Computed values

r2SCAN gives BaPd2Bi2 (space group P4/mmm) (remark: without LO-TO splitting) a highest Γ-point phonon frequency of 161 cm-1.

MACE-MPA-0 (machine-learned potential) gives Ni<sub>3</sub>Pt<sub>2</sub>Fe<sub>2</sub> (space group I4/mmm) (remark: without LO-TO splitting) a highest Γ-point phonon frequency of 251 cm-1.

PET-MAD-S 1.6 (machine-learned potential) predicts that SnHgSeTe (space group Pmm2) (remark: without LO-TO splitting) has a highest Γ-point phonon frequency of 142 cm-1.

MACE-MPA-0 (machine-learned potential) predicts that AlInO<sub>3</sub> (space group R3m) (-1.5% isotropic strain within the (10-10) plane) (remark: without LO-TO splitting) has a highest Γ-point phonon frequency of 643 cm-1.

PET-OMAD-S (machine-learned potential) predicts that Zr<sub>2</sub>Au<sub>2</sub>Rb<sub>2</sub>PN<sub>3</sub> (space group Fmm2) (remark: without LO-TO splitting) has a highest Γ-point phonon frequency of 749 cm-1.

MACE-MPA-0 (machine-learned potential) predicts that CaReSbBi (space group I4/mmm) (remark: without LO-TO splitting) has a highest Γ-point phonon frequency of 151 cm-1.

rev-vdW-DF2 predicts that NbW<sub>2</sub>TiSi<sub>4</sub> (space group Pmm2) (remark: without LO-TO splitting) has a highest Γ-point phonon frequency of 417 cm-1.

PET-OMAD-S (machine-learned potential) predicts that a freestanding sheet of SbInSe<sub>2</sub>Te (remark: without LO-TO splitting) has a highest Γ-point phonon frequency of 193 cm-1.

SevenNet-l3i5 (machine-learned potential) gives LiCa2LaTi4O12 (space group I4/mmm) (remark: without LO-TO splitting) a highest Γ-point phonon frequency of 838 cm-1.

PBEsol predicts that a freestanding sheet of GeBi<sub>2</sub>Te<sub>4</sub> (strained +1% along both in-plane axes) (remark: without LO-TO splitting) has a highest Γ-point phonon frequency of 175 cm-1.

MACE-MPA-0 (machine-learned potential) gives In2GaAlAs4 (space group Pmm2) (on the lattice of In2GaAlSb4) (remark: without LO-TO splitting) a highest Γ-point phonon frequency of 236 cm-1.

PBE gives B6P (space group R-3m) (at 1.5 GPa) (remark: without LO-TO splitting) a highest Γ-point phonon frequency of 1050 cm-1.

PET-OMat-S (machine-learned potential) predicts that Rh<sub>2</sub>ScY<sub>4</sub>Mg (space group R-3m) (remark: without LO-TO splitting) has a highest Γ-point phonon frequency of 251 cm-1.

SevenNet-0 (machine-learned potential) predicts that Al<sub>2</sub>AsSb (space group R3m) (+0.8% isotropic strain within the (10-10) plane) (remark: without LO-TO splitting) has a highest Γ-point phonon frequency of 308 cm-1.

LDA predicts that InAuSe<sub>2</sub> (space group P-4m2) (remark: without LO-TO splitting) has a highest Γ-point phonon frequency of 201 cm-1.

r2SCAN predicts that LiRuSc2 (space group Fm-3m) (remark: without LO-TO splitting) has a highest Γ-point phonon frequency of 392 cm-1.

PET-OMat-S (machine-learned potential) gives a freestanding sheet of PbSrPCl (remark: without LO-TO splitting) a highest Γ-point phonon frequency of 274 cm-1.

PBE gives Mg3ZnO4 (space group Cmmm) (remark: without LO-TO splitting) a highest Γ-point phonon frequency of 546 cm-1.

EAM (force field) gives Co<sub>6</sub>PtFe (space group P4/mmm) (remark: without LO-TO splitting) a highest Γ-point phonon frequency of 303 cm-1.

MACE-MPA-0 (machine-learned potential) gives ErCoCuB2 (space group I-4m2) (remark: without LO-TO splitting) a highest Γ-point phonon frequency of 369 cm-1.

PBEsol gives Li<sub>5</sub>NaP<sub>2</sub> (space group P3m1) (-1% isotropic strain within the (0001) plane) (remark: without LO-TO splitting) a highest Γ-point phonon frequency of 473 cm-1.

MACE-MPA-0 (machine-learned potential) gives Pd4GeSi (space group C2/m) (remark: doubtful; without LO-TO splitting) a highest Γ-point phonon frequency of 313 cm-1.

PET-OMat-S (machine-learned potential) gives RuCuTi2 (space group P4/mmm) (remark: without LO-TO splitting) a highest Γ-point phonon frequency of 320 cm-1.

PBEsol predicts that InSc<sub>2</sub>N<sub>3</sub> (space group Immm) (remark: without LO-TO splitting) has a highest Γ-point phonon frequency of 547 cm-1.

Stillinger-Weber (force field) predicts that a freestanding sheet of MoSSe (strained -2% along both in-plane axes) (remark: without LO-TO splitting) has a highest Γ-point phonon frequency of 489 cm-1.

LDA predicts that CuAu-ordered AlGaAs<sub>2</sub> (space group P-4m2) (ε_[001] = +2%, uniaxial) (remark: without LO-TO splitting) has a highest Γ-point phonon frequency of 373 cm-1.

LDA gives orthorhombic GeS (space group Pnma) (+3.6% isotropic strain within the (100) plane) (remark: without LO-TO splitting) a highest Γ-point phonon frequency of 316 cm-1.

SevenNet-0 (machine-learned potential) gives CdPb<sub>5</sub>S<sub>6</sub> (space group C2/m) (remark: without LO-TO splitting) a highest Γ-point phonon frequency of 245 cm-1.

REBO (force field) gives a freestanding sheet of MoS<sub>2</sub> (strained +1.5% along both in-plane axes) (remark: without LO-TO splitting) a highest Γ-point phonon frequency of 499 cm-1.

LDA gives In3AlO6 (space group R3) (remark: without LO-TO splitting) a highest Γ-point phonon frequency of 646 cm-1.

PBEsol predicts that SnSiC2 (space group P-4m2) (+1.5% biaxial strain in the (110) plane) (remark: without LO-TO splitting) has a highest Γ-point phonon frequency of 693 cm-1.

WC predicts that Pb<sub>2</sub>CGe (space group R3m) (remark: without LO-TO splitting) has a highest Γ-point phonon frequency of 435 cm-1.